compound & symmetry & system & method & remark & result \\
\hline
Ti$_4$WIn$_3$ & P4/mmm & neutral indium antisite on the tungsten site, 32-atom simulation cell & DFT-PBEsol & - & density of states N(E) averaged over approximately E$_F$ ± 0.4 eV 0.780 states/eV per atom \\
Br$_6$K$_2$U & Fm-3m & - & MS-PBEl & doubtful & density of states N(E) averaged over approximately E$_F$ ± 0.4 eV 0.471 states/eV per atom; degree of spin polarisation around E$_F$ 100 % \\
Mg2NiAg & Fm-3m & Cu substituting for Ag, 1 in 8 & mBEEF & - & density of states N(E) averaged over approximately E$_F$ ± 0.4 eV 0.409 states/eV per atom \\
ScPdCuSn & F-43m & neutral hydrogen interstitial, 32-atom simulation cell & vdW-DF2 & - & density of states N(E) averaged over approximately E$_F$ ± 0.4 eV 0.345 states/eV per atom \\
delta-Pd$_2$Al$_3$ & - & nickel-on-aluminum substitution (11-fold site), substitution level 1/27 & HSEsol & - & density of states N(E) averaged over approximately E$_F$ ± 0.4 eV 0.222 states/eV per atom \\
La$_2$Au$_4$GaSi$_3$ & C222 & - & DFT-HSE06 & - & density of states N(E) averaged over approximately E$_F$ ± 0.4 eV 0.290 states/eV per atom \\
Y$_5$Hf$_3$As$_8$ & R-3m & - & DFT (LDA) & - & density of states N(E) averaged over approximately E$_F$ ± 0.4 eV 0.320 states/eV per atom \\
Hf3In4 & P4/mbm & Sc substituting for Hf (10-fold site), 1 in 12 & DFT-PBEsol & - & density of states N(E) averaged over approximately E$_F$ ± 0.4 eV 0.662 states/eV per atom \\
Ti$_4$CuAl$_5$ & P3m1 & zinc-on-aluminum substitution (site 4 of 5), substitution level 1/20 & r2SCAN+D3(BJ)-ATM & - & density of states N(E) averaged over approximately E$_F$ ± 0.4 eV 0.707 states/eV per atom \\
VSnS$_2$Se$_2$ & P-3m1 & antimony-on-tin substitution, substitution level 1/4 & r2SCAN+rVV10 & - & density of states N(E) averaged over approximately E$_F$ ± 0.4 eV 0.406 states/eV per atom; degree of spin polarisation around E$_F$ 67.21 %; total spin moment per cell 4.43 μB; largest single-site spin moment (m$_{max}$) 1.422 μB \\
FeCo23Ni6Cu6 & P31m & - & AM05 & - & density of states N(E) averaged over approximately E$_F$ ± 0.4 eV 0.971 states/eV per atom; degree of spin polarisation around E$_F$ -59.09 %; largest single-site spin moment (m$_{max}$) 2.450 μB \\
CaMg6Zn6 & P6/mmm & - & r2SCAN+D3(BJ) & - & density of states N(E) averaged over approximately E$_F$ ± 0.4 eV 0.289 states/eV per atom \\
ScZr$_3$N$_4$ & Pm-3m & - & DFT-PBEsol & - & density of states N(E) averaged over approximately E$_F$ ± 0.4 eV 0.302 states/eV per atom \\
HfNiGe2 & P4/nmm & neutral Hf-on-Ni antisite, 32-atom cell & DFT-r2SCAN & - & density of states N(E) averaged over approximately E$_F$ ± 0.4 eV 0.494 states/eV per atom \\
Sc$_3$PtZn$_3$Si$_2$ & P31m & neutral scandium vacancy defect, 27-atom simulation cell & DFT-r2SCAN & - & density of states N(E) averaged over approximately E$_F$ ± 0.4 eV 0.407 states/eV per atom \\
Zr$_6$MnBi$_2$ & P-62m & - & DFT (LDA) & - & density of states N(E) averaged over approximately E$_F$ ± 0.4 eV 0.980 states/eV per atom; degree of spin polarisation around E$_F$ -0.24 %; largest single-site spin moment (m$_{max}$) 0.523 μB \\
Y$_3$Si$_4$ & Cmcm & gallium-on-silicon substitution (next to 2 Si), substitution level 1/16 & DFT-PBEsol & - & density of states N(E) averaged over approximately E$_F$ ± 0.4 eV 0.426 states/eV per atom \\
CuAl$_7$ & Fm-3m & - & optB86b-vdW & - & density of states N(E) averaged over approximately E$_F$ ± 0.4 eV 0.370 states/eV per atom \\
Mn$_2$Fe$_9$Co$_5$ & P4/mmm & neutral cobalt vacancy defect (site 3 of 3), 32-atom simulation cell & DFT-r2SCAN & - & density of states N(E) averaged over approximately E$_F$ ± 0.4 eV 0.500 states/eV per atom; degree of spin polarisation around E$_F$ -42.91 %; total spin moment per cell 79.14 μB; largest single-site spin moment (m$_{max}$) 3.454 μB \\
Ti$_2$Rh & I4/mmm & silver-on-rhodium substitution, substitution level 1/9 & DFT-r2SCAN & - & density of states N(E) averaged over approximately E$_F$ ± 0.4 eV 0.597 states/eV per atom \\
D019 WCo3 & P63/mmc & Re substituting for W, 1 in 6 & DFT-HSE06 & - & density of states N(E) averaged over approximately E$_F$ ± 0.4 eV 0.441 states/eV per atom; degree of spin polarisation around E$_F$ 26.28 %; total spin moment per cell 15.76 μB; largest single-site spin moment (m$_{max}$) 1.217 μB \\
Y$_6$FeSb$_2$ & P-62m & lead-on-antimony substitution, substitution level 1/6 & DFT (LDA) & - & density of states N(E) averaged over approximately E$_F$ ± 0.4 eV 1.107 states/eV per atom; total spin moment per cell 0.003 μB; largest single-site spin moment (m$_{max}$) 0.003 μB \\
LaIrPdAs$_2$ & P4/nmm & - & HISS & - & density of states N(E) averaged over approximately E$_F$ ± 0.4 eV 0.303 states/eV per atom \\
ordered HfSe$_{1.5}$Te$_{0.5}$ & C2/m & neutral oxygen interstitial, 24-atom simulation cell & HSE06+D3(BJ) & - & density of states N(E) averaged over approximately E$_F$ ± 0.4 eV 0.016 states/eV per atom \\
Pt$_8$PdCu$_2$ & P-1 & neutral copper vacancy defect, 33-atom simulation cell & DFT-PBEsol & - & density of states N(E) averaged over approximately E$_F$ ± 0.4 eV 1.203 states/eV per atom \\
Cu$_3$AsS$_4$ & P-43m & - & M06-SX & - & density of states N(E) averaged over approximately E$_F$ ± 0.4 eV 0.092 states/eV per atom \\
HfTi2In & P4/mmm & Pb substituting for In, 1 in 8 & OFR2 & - & density of states N(E) averaged over approximately E$_F$ ± 0.4 eV 1.219 states/eV per atom \\
CsCl-type PdIn & - & scandium-on-indium substitution, substitution level 1/16 & r2SCAN+SOC & - & density of states N(E) averaged over approximately E$_F$ ± 0.4 eV 0.352 states/eV per atom \\
CoAl$_2$ & P4/mmm & tin-on-aluminum substitution, substitution level 1/16 & DFT (LDA) & - & density of states N(E) averaged over approximately E$_F$ ± 0.4 eV 0.481 states/eV per atom \\
CaAg$_2$TeSe$_4$ & Imma & - & r2SCAN+rVV10 & - & density of states N(E) averaged over approximately E$_F$ ± 0.4 eV 0.368 states/eV per atom \\
tungsten digermanide (WGe$_2$) & I4/mmm & silicon-on-germanium substitution, substitution level 1/18 & DFT-PBEsol & - & density of states N(E) averaged over approximately E$_F$ ± 0.4 eV 0.266 states/eV per atom \\
MgScHfFe & P4mm & neutral Hf interstitial, 32-atom cell & DFT-HSE06 & doubtful: a label or description may not fit the structure that was computed & density of states N(E) averaged over approximately E$_F$ ± 0.4 eV 0.503 states/eV per atom \\